| compound | method | specific heat at 300 K [J/(g K)] |
|---|---|---|
| cristobalite-type boron arsenate | r²SCAN | 0.587 |